DFT results

At the LAK on r²SCAN geometries level, an In atom (bonded to 6 O; 3.92 Å from the defect) at an O vacancy holding two H (charge +2; as one H on metal and a hydroxyl; the missing O was bonded to 4 Zn; nearest metals Zn at 1.9 Å, Zn at 1.9 Å, Zn at 2.0 Å, Zn at 2.0 Å and Ga at 3.6 Å) in amorphous In-Ga-Zn oxide (In:Ga:Zn = 5:1:6) (remark: such values missed their lab check, which had only other elements; a learned potential made the glass) shows a ¹¹⁵In C_Q of 227 MHz.

At the DFT-r2SCAN level, an In atom (neighbours O at 2.06, 2.08, 2.12, 2.15 and 2.49 Å; nearest metal In at 3.17 Å; 3.2 Å from the defect) at interstitial H (charge +1; as a hydroxyl; nearest metals In at 2.5 Å, In at 2.6 Å, In at 2.6 Å, In at 2.7 Å and In at 3.2 Å) in amorphous In-Ga-Zn oxide (In:Ga:Zn = 10:1:1) (remark: such values missed their lab check, which had only other elements; a learned potential made the glass) shows a ¹¹⁵In C_Q of -243 MHz and an asymmetry η$_Q$ of the quadrupole coupling tensor of 0.84.

At the DFT-r2SCAN level, an In atom (bonded to 6 O at 2.14 to 2.44 Å) in amorphous In-Ga-Zn oxide (In:Ga:Zn = 1:4:1) (defect-free, quenched sample 3) (remark: such values missed their lab check, which had only other elements; a learned potential made the glass) shows a ¹¹⁵In C_Q of 158 MHz and an asymmetry η$_Q$ of the quadrupole coupling tensor of 0.52.

According to HSE06 on r²SCAN geometries, an In atom (bonded to 4 O; 3.07 Å from the defect) at an O vacancy with one H 3.6 Å away (charge -1; as H on metal; the missing O was bonded to 3 In; the metals nearest to the vacant site are Ga at 1.7 Å, In at 1.7 Å, In at 2.3 Å, In at 3.1 Å and In at 3.1 Å) in In-Ga-Zn oxide (amorphous, 3:1:1 metal atomic ratio) (remark: such values missed their lab check, which had only other elements; a learned potential made the glass; it may ionize in a larger cell; metals trap two of the electrons, and in HSE06 such forms are almost never as stable as charge +1) has a ¹¹⁵In C_Q of 274 MHz.

According to HSE06 on r²SCAN geometries, an In atom (bonded to 5 O at 2.05 to 2.26 Å) in amorphous InGaO_x (In/Ga = 1/5) (pristine structure from quench run 4) (remark: such values missed their lab check, which had only other elements; a learned potential made the glass) has a ¹¹⁵In C_Q of -169 MHz.

According to DFT-r2SCAN, an In atom (bonded to 6 O; 2.73 Å from the defect) (the lower in coupling of 2 such) at interstitial H (charge -1; as a hydroxyl; nearest metals In at 2.6 Å, In at 2.7 Å, In at 2.7 Å, In at 2.7 Å and In at 2.9 Å) in amorphous In2O3 (remark: such values missed their lab check, which had only other elements; a learned potential made the glass; it may ionize in a larger cell; metals trap two of the electrons, and in HSE06 such forms are almost never as stable as charge +1) has a ¹¹⁵In C_Q of 132 MHz and an asymmetry η$_Q$ of the quadrupole coupling tensor of 0.73.

According to DFT-r2SCAN, an In atom (bonded to 5 O; 2.55 Å from the defect) at interstitial H (charge +1; as a hydroxyl; nearest metals Zn at 2.4 Å, In at 2.5 Å, Zn at 2.5 Å, In at 2.6 Å and Zn at 2.7 Å) in amorphous In-Ga-Zn oxide (In:Ga:Zn = 1:1:4) (remark: such values missed their lab check, which had only other elements; a learned potential made the glass; includes a lasting rearrangement of the glass) has a ¹¹⁵In C_Q of 204 MHz and an asymmetry η$_Q$ of the quadrupole coupling tensor of 0.89.

According to DFT-r2SCAN, an In atom (bonded to 6 O; 3.58 Å from the defect) at an O vacancy holding one H (charge -1; as H on metal; the missing O was bonded to 1 In, 2 Ga and 1 Zn; nearest metals Ga at 1.8 Å, In at 1.9 Å, Ga at 2.3 Å, Zn at 2.3 Å and Ga at 3.5 Å) in In-Ga-Zn oxide (amorphous, 3:2:1 metal atomic ratio) (remark: such values missed their lab check, which had only other elements; a learned potential made the glass; metals trap two of the electrons, and in HSE06 such forms are almost never as stable as charge +1) has a ¹¹⁵In C_Q of 144 MHz and an asymmetry η$_Q$ of the quadrupole coupling tensor of 0.48.

According to HSE06 on r²SCAN geometries, an In atom (bonded to 5 O; 3.99 Å from the defect) at an O vacancy (charge +2; the missing O was bonded to 3 In; nearest metals In at 2.5 Å, In at 2.6 Å, In at 2.9 Å, Ga at 3.1 Å and In at 3.2 Å) in amorphous InGaO_x (In/Ga = 3/1) (remark: such values missed their lab check, which had only other elements; a learned potential made the glass; includes a lasting rearrangement of the glass) has a ¹¹⁵In C_Q of -346 MHz.

At the HSE06 on r²SCAN geometries level, an In atom (bonded to 5 O; 3.00 Å from the defect) at an O vacancy (charge +2; the missing O was bonded to 3 In and 1 Zn; nearest metals Zn at 2.1 Å, In at 2.4 Å, In at 2.5 Å, In at 3.0 Å and Zn at 3.7 Å) in amorphous In-Zn oxide (In:Zn = 2:1) (remark: such values missed their lab check, which had only other elements; a learned potential made the glass; includes a lasting rearrangement of the glass) shows a ¹¹⁵In C_Q of -328 MHz.

At the LAK on r²SCAN geometries level, an In atom (bonded to 6 O; to 5 O without the defect; 3.37 Å from the defect) at an O vacancy (charge +2; the missing O was bonded to 3 Ga; nearest metals Ga at 2.1 Å, Ga at 2.4 Å, Ga at 2.5 Å, In at 3.2 Å and Ga at 3.3 Å) in amorphous In-Ga oxide (In:Ga = 1:2) (remark: such values missed their lab check, which had only other elements; a learned potential made the glass) shows a ¹¹⁵In C_Q of -113 MHz.

At the DFT-r2SCAN level, an In atom (bonded to 5 O; 3.00 Å from the defect) at interstitial H (charge -1; as a hydroxyl; nearest metals Ga at 2.5 Å, Ga at 2.5 Å, Ga at 2.8 Å, In at 2.8 Å and In at 3.0 Å) in In-Ga-Zn oxide (amorphous, 1:2:1 metal atomic ratio) (remark: such values missed their lab check, which had only other elements; a learned potential made the glass; it may ionize in a larger cell; metals trap two of the electrons, and in HSE06 such forms are almost never as stable as charge +1; includes a lasting rearrangement of the glass) shows a ¹¹⁵In C_Q of 227 MHz and an asymmetry η$_Q$ of the quadrupole coupling tensor of 0.89.

At the HSE06 on r²SCAN geometries level, an In atom (bonded to 5 O; to 6 O without the defect; 3.47 Å from the defect) at interstitial H (charge -1; as H on metal; nearest metals In at 1.8 Å, In at 3.1 Å, In at 3.4 Å, In at 3.5 Å and In at 3.5 Å) in In-Ga-Zn oxide (amorphous, 4:1:1 metal atomic ratio) (remark: such values missed their lab check, which had only other elements; a learned potential made the glass; usually not the lowest form at this charge) shows a ¹¹⁵In C_Q of 221 MHz.

At the LAK on r²SCAN geometries level, an In atom (bonded to 6 O; 3.83 Å from the defect) (the higher in coupling of 2 such) at an O vacancy holding one H (charge +1; as H on metal; the missing O was bonded to 2 In and 1 Zn; nearest metals Zn at 1.9 Å, In at 2.2 Å, In at 2.6 Å, Zn at 2.7 Å and In at 3.3 Å) in amorphous InZnO_x (In/Zn = 5/1) (remark: such values missed their lab check, which had only other elements; a learned potential made the glass; includes a lasting rearrangement of the glass) shows a ¹¹⁵In C_Q of 258 MHz.

At the HSE06 on r²SCAN geometries level, an In atom (bonded to 5 O; 2.97 Å from the defect) at an O vacancy with one H 2.2 Å away (charge -1; as H on metal; the missing O was bonded to 1 In and 2 Ga; the metals nearest to the vacant site are Ga at 1.0 Å, Ga at 1.8 Å, In at 2.7 Å, In at 3.0 Å and Zn at 3.4 Å) in In-Ga-Zn oxide (amorphous, 2:1:1 metal atomic ratio) (remark: such values missed their lab check, which had only other elements; a learned potential made the glass; metals trap two of the electrons, and in HSE06 such forms are almost never as stable as charge +1) shows a ¹¹⁵In C_Q of 191 MHz.

At the LAK on r²SCAN geometries level, an In atom (bonded to 5 O and 1 H; to 6 O without the defect; 2.04 Å from the defect) at an O vacancy holding one H (charge +1; as H on metal; the missing O was bonded to 2 In and 2 Zn; nearest metals Zn at 1.7 Å, In at 2.2 Å, In at 2.5 Å, Zn at 2.7 Å and Ga at 3.2 Å) in In-Ga-Zn oxide (amorphous, 1:1:2 metal atomic ratio) (remark: such values missed their lab check, which had only other elements; a learned potential made the glass; the sign means little, as η is near 1) shows a ¹¹⁵In C_Q of 207 MHz.

At the LAK on r²SCAN geometries level, an In atom (bonded to 5 O; 3.52 Å from the defect) at interstitial H (charge -1; as a hydroxyl; nearest metals Zn at 2.4 Å, Zn at 2.5 Å, In at 2.7 Å, In at 3.0 Å and Zn at 3.1 Å) in In-Ga-Zn oxide (amorphous, 5:1:3 metal atomic ratio) (remark: such values missed their lab check, which had only other elements; a learned potential made the glass; it may ionize in a larger cell; metals trap two of the electrons, and in HSE06 such forms are almost never as stable as charge +1; the sign means little, as η is near 1) shows a ¹¹⁵In C_Q of 138 MHz.

At the DFT-r2SCAN level, an In atom (bonded to 5 O; 2.62 Å from the defect) at interstitial H (charge -1; as a hydroxyl; nearest metals In at 2.6 Å, Ga at 2.8 Å, In at 2.9 Å, Ga at 3.0 Å and In at 3.1 Å) in amorphous In-Ga-Zn oxide (In:Ga:Zn = 2:3:1) (remark: such values missed their lab check, which had only other elements; a learned potential made the glass; metals trap two of the electrons, and in HSE06 such forms are almost never as stable as charge +1; includes a lasting rearrangement of the glass) shows a ¹¹⁵In C_Q of 162 MHz and an asymmetry η$_Q$ of the quadrupole coupling tensor of 0.13.

According to HSE06 on r²SCAN geometries, an In atom (bonded to 6 O at 2.07 to 2.53 Å) in amorphous InGaO_x (In/Ga = 1/1) (pristine structure from quench run 7) (remark: such values missed their lab check, which had only other elements; a learned potential made the glass) has a ¹¹⁵In C_Q of 298 MHz.

According to DFT-r2SCAN, an In atom (bonded to 5 O; 2.72 Å from the defect) at an O vacancy with one H 2.8 Å away (charge -1; as H on metal; the missing O was bonded to 2 In and 2 Ga; the metals nearest to the vacant site are In at 1.8 Å, Ga at 1.9 Å, In at 2.2 Å, Ga at 2.5 Å and Ga at 3.6 Å) in amorphous InGaO_x (In/Ga = 2/1) (remark: such values missed their lab check, which had only other elements; a learned potential made the glass; metals trap two of the electrons, and in HSE06 such forms are almost never as stable as charge +1; includes a lasting rearrangement of the glass) has a ¹¹⁵In C_Q of 287 MHz and an asymmetry η$_Q$ of the quadrupole coupling tensor of 0.86.

According to DFT-r2SCAN, an In atom (bonded to 6 O; 3.45 Å from the defect) at interstitial H (charge -1; as H on metal; nearest metals Zn at 1.7 Å, Zn at 1.7 Å, Zn at 2.6 Å, Zn at 2.7 Å and Zn at 3.0 Å) in amorphous In-Ga-Zn oxide (In:Ga:Zn = 2:1:3) (remark: such values missed their lab check, which had only other elements; a learned potential made the glass; usually not the lowest form at this charge; includes a lasting rearrangement of the glass) has a ¹¹⁵In C_Q of -234 MHz and an asymmetry η$_Q$ of the quadrupole coupling tensor of 0.72.

According to LAK on r²SCAN geometries, an In atom (bonded to 6 O; 2.53 Å from the defect) at interstitial H (charge -1; as a hydroxyl; nearest metals In at 2.5 Å, In at 2.6 Å, In at 2.8 Å, In at 2.9 Å and In at 3.3 Å) in amorphous InZnO_x (In/Zn = 1/2) (remark: such values missed their lab check, which had only other elements; a learned potential made the glass; metals trap two of the electrons, and in HSE06 such forms are almost never as stable as charge +1; includes a lasting rearrangement of the glass) has a ¹¹⁵In C_Q of 228 MHz.

At the LAK on r²SCAN geometries level, an In atom (bonded to 5 O; 2.60 Å from the defect) at an O vacancy holding one H (charge -1; as H on metal; the missing O was bonded to 1 In, 1 Ga and 1 Zn; nearest metals Ga at 1.6 Å, In at 1.9 Å, Zn at 1.9 Å, Ga at 3.2 Å and In at 3.5 Å) in amorphous InGaZnO$_4$ generated with a cooling rate of 3 K/ps (remark: such values missed their lab check, which had only other elements; a learned potential made the glass; metals trap two of the electrons, and in HSE06 such forms are almost never as stable as charge +1; includes a lasting rearrangement of the glass) shows a ¹¹⁵In C_Q of 109 MHz.

At the DFT-r2SCAN level, an In atom (bonded to 6 O; 3.46 Å from the defect) at an O vacancy holding one H (charge -1; as H on metal; the missing O was bonded to 1 In, 1 Ga and 2 Zn; nearest metals Zn at 1.6 Å, Ga at 1.7 Å, Zn at 2.0 Å, In at 2.6 Å and Zn at 3.2 Å) in In-Ga-Zn oxide (amorphous, 4:2:3 metal atomic ratio) (remark: such values missed their lab check, which had only other elements; a learned potential made the glass; it may ionize in a larger cell; metals trap two of the electrons, and in HSE06 such forms are almost never as stable as charge +1) shows a ¹¹⁵In C_Q of -164 MHz and an asymmetry η$_Q$ of the quadrupole coupling tensor of 0.44.

According to HSE06 on r²SCAN geometries, an In atom (bonded to 5 O; 2.54 Å from the defect) at interstitial H (charge +1; as a hydroxyl; nearest metals Zn at 2.4 Å, Zn at 2.4 Å, In at 2.5 Å, In at 2.6 Å and Ga at 2.7 Å) in In-Ga-Zn oxide (amorphous, 2:1:2 metal atomic ratio) (remark: such values missed their lab check, which had only other elements; a learned potential made the glass) has a ¹¹⁵In C_Q of 226 MHz.